Calculated properties

BaAgP [P63/mmc], (0001) surface, ending in half a plane of Ba over AgP, from the bulk band edges by HSE06 hybrid DFT (remark: The ionisation energy lies outside the usual range, so it may be wrong) => electron affinity 0.4 eV
diamond cubic Si [Fd-3m], P on Si's site next to Zn on Si's site by HSE06 hybrid DFT => binding energy (positive if they attract) (P_Si(+1) + Zn_Si(-1) → P_Si–Zn_Si(0)) 1.06 eV, binding energy (positive if they attract) (P_Si(+1) + Zn_Si(-2) → P_Si–Zn_Si(-1)) 1.37 eV
PrHo₃S₆ (1 0 0) surface [P2₁/m, monoclinic], S-terminated, with Ho and S beneath, from the bulk band edges by HSE06 hybrid DFT (remark: 4f levels left out) => ionization potential 5.8 eV
BaMo₂TeO₉ (0 0 1) surface [P2₁, monoclinic], O-terminated, with Te beneath by r2SCAN meta-GGA => filled surface states above valence top 0.10 eV, tensile surface stress averaged over directions 0.5 N/m
clinopyroxene zinc metasilicate, Cr(Zn), site 4e at 0 0.77 0.25 by r2SCAN with HSE06 band edges => transition level above valence band (+3/+2) 0.13 eV, transition level below conduction band (+3/+2) 5.41 eV, transition level above valence band (+2/+1) 1.12 eV, transition level below conduction band (+2/+1) 4.42 eV, transition level above valence band (+1/0) 3.37 eV, transition level below conduction band (+1/0) 2.18 eV
ZnMnAl₄Se₈ (1 1 0) surface [P-4, tetragonal], terminated by MnAlSe₂ (out of ZnMnAl₂Se₄), with Al₂Se₄ beneath, from the bulk band edges by HSE06 hybrid DFT => ionization potential 7.2 eV
tantalum nickel sulfide [Cmcm, orthorhombic] by r2SCAN+rVV10 => layer spacing in the crystal 6.11 Å, shortest contact between layers 3.59 Å
HgSnSe (1 1 0) surface [Cmme, orthorhombic], terminated by a half-occupied layer of SnSe, with Hg beneath by r2SCAN+rVV10 => work function 4.2 eV